Formula & Space group & Method & Remark & Energy of mixing from ZrTi3O8 and ZrHf3O8 in the C2/m structure [meV/atom] \\
\hline
triclinic ordered Zr₀.₂₅Hf₀.₂₅Ti₀.₅O₂ & P1̄ & revPBE & doubtful: it includes the strain energy of another functional's geometry & 6.226 \\